Simulation summary

Compound & Symmetry & System & Method & Result \\
\hline
ordered WSe$_{1.5}$Te$_{0.5}$ & P3m1 & biaxially strained by -1.5% in the (0001) plane & GW (G₀W₀@PBEsol) & computed band gap 1.24 eV \\
CdBe$_{4}$S$_{2}$Se$_{3}$ & R3m & - & PBEsol & Debye temperature from elastic constants 399.8 K \\